Calculated properties

| Crystal | Symmetry | Case | Method | Remark | Result | experimental value |
|---|---|---|---|---|---|---|
| Ba6Ni5O15 | R32 | point defect As_Ni (site 2 of 3), 1 in every 5 substituted | hybrid DFT (HSE06) | doubtful | theoretical maximum gap around the Fermi energy 1.718 eV | - |
| ilmenite CdSnO3 | R-3 | - | mBEEF | - | theoretical maximum gap around the Fermi energy 1.847 eV; theoretical electronic gap between occupied and empty levels 1.847 eV | band gap = 3.07 eV (ilmenite) |
| W2SSe3 | Imm2 | neutral point defect Li_i, supercell size: 24 atoms | rev-vdW-DF2 | doubtful: the cells may differ in a second way, such as a distortion that only some of them made, so their differences needn't come from the stated change | theoretical maximum gap around the Fermi energy 0.810 eV | - |
| Mg2SiO4 | P-3m1 | point defect Ga_Mg (site 1 of 2), 1 in every 12 substituted | AM05+U | - | theoretical maximum gap around the Fermi energy 2.884 eV; theoretical electronic gap between occupied and empty levels 0.256 eV | undoped Mg2SiO4 (forsterite, Pnma): band gap = 7.8 eV |
| Ba3In2O5Se | P4/mmm | - | DFT-LDA | - | theoretical maximum gap around the Fermi energy 0.204 eV; theoretical electronic gap between occupied and empty levels 0.204 eV | - |
| Tl2TiFCl4 | P4/mmm | point defect Br_Cl, 1 in every 16 substituted | PBE0-1/3 | - | theoretical maximum gap around the Fermi energy 3.865 eV; theoretical electronic gap between occupied and empty levels 3.865 eV; total spin magnetic moment of the cell 4 μB; highest spin magnetic moment among all atomic sites 0.767 μB | - |
| sulvanite Cu3NbTe4 | P-43m | - | r²SCAN+SOC | - | theoretical maximum gap around the Fermi energy 1.041 eV; theoretical electronic gap between occupied and empty levels 1.041 eV | - |
| BaLa2O4 | Cmcm | point defect P_O (next to 2 Ba and 2 La), 6.25% P substitution | hybrid DFT (HSE06) | doubtful | theoretical maximum gap around the Fermi energy 1.214 eV | - |
| alpha-cristobalite SiO2 | P41212 | - | DD-PBE0 | - | theoretical maximum gap around the Fermi energy 10.41 eV; theoretical electronic gap between occupied and empty levels 10.41 eV | SiO2 (phase not stated): band gap = 8.95 eV |
| HfS2 | Fd-3m | neutral point defect V_S, supercell size: 24 atoms | HLE17 | - | theoretical maximum gap around the Fermi energy 1.426 eV; theoretical electronic gap between occupied and empty levels 0.000 eV | undoped HfS2 (P-3m1): band gap = 1.96 eV |
| Cu2ZnSnSe4 | I-42m | - | hybrid DFT (HSE06) | - | theoretical maximum gap around the Fermi energy 0.612 eV; theoretical electronic gap between occupied and empty levels 0.612 eV | Cu2ZnSnSe4 (I-4): band gap = 1.0 eV (direct) |
| CdHg3Te4 | P-4m2 | neutral point defect V_Te (next to 4 Hg), supercell size: 32 atoms | hybrid DFT (HSE06) | - | theoretical maximum gap around the Fermi energy 0.932 eV; theoretical electronic gap between occupied and empty levels 0.932 eV | - |